Computed values

At the r2SCAN + T-matrix and Boltzmann transport level, a Ru substitutional (Ru_C) in cubic diamond (carbon) (1 × 10²⁰ cm⁻³ defects in the +1 charge state, 1 unpaired electron each, excluding scattering by free carriers) (remark: this method missed its lab check on dopants that give free carriers; leaves out scattering by the defect's spin or reorientation; rough, as its electronic state depends on the k-points; sensitive to a small gap between the defect's levels) shows a lattice thermal conductivity at 200 K of 649 W/(m K), a lattice thermal conductivity at 400 K of 443 W/(m K) and a lattice thermal conductivity at 600 K of 401 W/(m K).
According to ωB97X-D3(BJ), the gas-phase ligand exchange Ni(CH2CHCH2)Cp + SiCl(CH3)3 → NiCpCl + Si(CH2CHCH2)(CH3)3 has an activation entropy at 298 K and 1 bar (from separated reactants, triplet path) of -169.8 J/(mol K) and a zero-point contribution to the activation enthalpy (from separated reactants, triplet path) of 2.2 kJ/mol.
At the rev-vdW-DF2 level, atomic H adsorbed on Al/Ni-terminated NiAl(110) precovered with 10.7 H per nm² (0.94 nm² cell) shows a shortest bond from adsorbate H to surface Ni of 1.61 Å and a shortest bond from adsorbate H to surface Al of 1.94 Å.
According to HSE06 (partly with r2SCAN force constants) + T-matrix, As on the O site (As_O) in monoclinic hafnium oxide (net defect charge +5, arsenic displaced on relaxation to a quasi-interstitial position by the empty threefold oxygen site) (remark: not checked against measurements; the defect's scattering is probably a little low; a charged defect's resonance can depend on the cell's size; the host's anharmonic force constants fit less well than usual) has a lowest resonant phonon-scattering frequency (sharp or broad, from the scattering phase shifts) of 1.9 THz.
At the r2SCAN ΔSCF on r2SCAN+rVV10 geometries level, a C atom (in a molecule with no bond to the surface; bonded to H and 2 C; one of 5 alike) of intact adsorbed SiPh(OMe)3 on hydroxylated α-Al2O3(0001) (15.3 bridging OH/nm²) (coverage 0.73 × 10¹⁴ cm⁻²) (remark: its lab check passed, but had no case like this) shows a core-level C 1s binding energy (from the vacuum level of the adsorbate-free surface, calibrated to one measured line) of 289.72 eV.
According to PBEsol ΔSCF on r2SCAN+rVV10 geometries, a C atom (in C8H21N2Si; bonded to 2 H, N and C; one of 4 alike) of reacted SiH2(NEt2)2 (split into C8H21N2Si (on Co and Si) and H (on Co)) on clean CoSi2(111) surface with Si–Co–Si trilayer termination (coverage 0.91 × 10¹⁴ cm⁻²) (remark: not checked against measurements; other products may be lower) has a core-level C 1s binding-energy shift (relative to C bonded to 2 H, N and C in gaseous SiH2(NEt2)2, after adding the adsorbate-free surface's work function) of -0.02 eV.
At the RPBE//r2SCAN+rVV10 level, the reaction Ti(OiPr)4 → Ti(OiPr)3* + OiPr* (dissociative adsorption) on bare wurtzite ZnO(10-10) (1.34 nm² cell) (remark: r2SCAN+rVV10 missed its lab check on barriers; a lower path may exist; crowded by its periodic images) shows an activation barrier (from the adsorbed state) of 0.59 eV, a transition-state energy (relative to the separated reactants) of 0.33 eV and a reverse barrier of 0.16 eV.
According to harmonic transition-state theory on optB88-vdW//rev-vdW-DF2, the reaction TiCl4* → TiCl3* + Cl* on Al-terminated Al3Ti(110) precovered with 17.9 Ti per nm² (1.4 nm² cell) (remark: the same calculation in rev-vdW-DF2 missed its lab check on clean surfaces' barriers; the surface itself rearranges; may be too fast, as any rise to the separated fragments isn't counted) has a log10 of the reaction probability per collision from the gas (300 °C) of 0.0.
According to r2SCAN+rVV10, Br-covered Ag(111) at a coverage of 4.6 Br atoms/nm², starting from the clean surface (cell area 0.86 nm²) (remark: from a provisional projection) has a mean Br-Ag ICOHP (added Br bonded to 3 Ag, in an fcc hollow) of -0.93 eV and a mean Br-Ag bond order ICOBI (added Br bonded to 3 Ag, in an fcc hollow) of 0.16.
At the PBEsol on r2SCAN geometries level, Co diffusion via vacancies in cubic zirconium carbide (No. 225) (substituting for C, as a complex with a vacant C site) (remark: not checked against measurements; activation energies built on it missed their lab check) shows a migration barrier (in all three dimensions) of 1.97 eV and a top of the highest hop in which the guest moves (above the lowest guest-vacancy pair) of 0.44 eV.
According to harmonic transition-state theory on RPBE//rev-vdW-DF2, the reaction Hf(N(CH3)2)4* + H* → Hf(N(CH3)2)3* + HN(CH3)2* on Hf/N-terminated HfN(100) (remark: the saddle is only one stage's, and another may be higher; a lower minimum lies just before the saddle; DFT didn't follow the whole path) has a log10 of the forward rate constant in s⁻¹ (200 °C, per site at unit coverages) of -6.9, a log10 of the forward rate constant in s⁻¹ (300 °C, per site at unit coverages) of -3.6 and a log10 of the forward rate constant in s⁻¹ (400 °C, per site at unit coverages) of -1.3.
According to transition-state theory on HSE06-D3(BJ)//r2SCAN+rVV10, the reaction N-H* + WF6 → N-WF5* + HF (first ligand exchange) on β-Si3N4(10-10) with 4.5 NH2 and 4.5 NH per nm² (1.32 nm² cell) (remark: r2SCAN+rVV10 missed its lab check on barriers; other bonds change too) has a log10 of the rate constant of crossing the barrier in s⁻¹ (from the adsorbed state, 400 °C) of 7.3.
At the optB86b-vdW level, 6-layer MoS2 with AbA BcB AbA BcB CaC BcB stacking (stacking notation starts at the bottom, capitals mark anions) (remark: not checked against measurements) shows a mean electrostatic potential at layer 2's atoms minus layer 1's (from the bottom) of -48.6 mV, a mean electrostatic potential at layer 3's atoms minus layer 2's (from the bottom) of 56.7 mV, a mean electrostatic potential at layer 4's atoms minus layer 3's (from the bottom) of -58.3 mV, a mean electrostatic potential at layer 5's atoms minus layer 4's (from the bottom) of -57.9 mV and a mean electrostatic potential at layer 6's atoms minus layer 5's (from the bottom) of 48.6 mV.
At the HISS level, O interstitial near the amorphous HfO2/amorphous In2O3 interface (on the amorphous HfO2 side of interface 2 at 3.0 Å, 3 Hf + 1 O neighbours in the 0 state and 3 Hf in the -2 state, Fermi level at the valence-band maximum of amorphous In2O3, isolated O2 molecules as reservoir) (remark: one site in one model; not checked against measurements) shows a formation energy (charge 0) of 0.57 eV, a formation energy (charge -1) of 3.33 eV and a formation energy (charge -2) of 5.00 eV.
At the ωB97X-D3(BJ) level, the transition state of the gas-phase protolysis Pt(CH3O)(MeCp)(CH3)2 + CH3OH → Pt(CH3O)2(MeCp)(CH3) + CH4 (singlet path) shows a magnitude of the imaginary frequency of 1013 cm-1, a Pt-H distance (additional bond between the two reactants) of 1.85 Å, a Pt-H Mayer bond order (additional bond between the two reactants) of 0.14 and a total Hirshfeld charge on the first reactant's atoms of 0.17 e.
According to ωB97M-V/C-PCM//B3LYP-D4, the aqueous oxidation of the Ge-Si bond of Ge(OH)3-SiH3 (a cluster model of SiGe) by ClO⁻ (3 further explicit waters, etchant at 1 mol/L, multistep oxidation) (remark: this method missed its lab check) has a Gibbs energy of the reactant complex relative to the separated reactants (25 °C) of 17.6 kJ/mol, a Gibbs energy of the first transition state relative to the separated reactants (Si-O forms, 25 °C) of 21.5 kJ/mol, a Gibbs energy of the intermediate relative to the separated reactants (with the bond whole, 25 °C) of 14.8 kJ/mol, a Gibbs energy of the second transition state relative to the separated reactants (Ge-O forms, Ge-Si breaks and O-Cl breaks, 25 °C) of 21.6 kJ/mol and a Gibbs energy of the product complex relative to the separated reactants (25 °C) of -434.6 kJ/mol.